DFT results

## amorphous Si3N4 with 4.3 NH2 and 4.3 NH per nm², band of the antisymmetric N-H stretch of NH2 bonded to Si (the higher in wavenumber of 2 such; one mode per cell), 1.2 nm² cell
PBEsol results
remark: not checked against measurements; one small patch, and a learned potential made the glass; rough, from few k-points
infrared intensity per cell, sum of the two in-plane polarizations: 76 km/mol

## α-cristobalite SiO2(101) with 4.9 single silanols per nm², band of the Si-O stretch of OH bonded to Si (mixed with the motion of the slab's own bonds; the lower in wavenumber of 2 such; one mode per cell) at the reacting site after the step O-H* + SiMe2(NMe2)2 → O-SiMe(NMe2)2* + CH4, 1.6 nm² cell
PBEsol results
remark: not checked against measurements; the product may have lower forms
surface-normal component of the infrared intensity per cell: 26 km/mol

## Si(001)-2×1 with adsorbed H on all spectator sites, band of the bend of GeH bonded to Ge and two Si (2 modes per cell) at the reacting site after the step SbH3(g) → SbH2* + H* (at the two atoms of one dimer (bare Ge and bare Ge)), in-plane cell area of 2.4 nm²
rev-vdW-DF2 results
remark: not checked against measurements; the product may have lower forms
surface-normal component of the infrared intensity per cell: 0.5 km/mol

## hydroxylated (-111) face of monoclinic-phase HfO2 with singly coordinated OH at 2.3 nm⁻² and bridging OH at 2.3 nm⁻², band of the skeletal bend at N bonded to two C, Hf and Si (mixed with the skeletal bend at Si bonded to two C, N and O; one mode per cell) at the reacting site after the step O-H* + SiMe2(NMe2)2 → O-SiMe2(NMe2)* + HNMe2, in-plane cell area of 1.3 nm²
r2SCAN+rVV10 results
remark: not checked against measurements; the product may have lower forms
surface-normal component of the infrared intensity per cell: 0.0 km/mol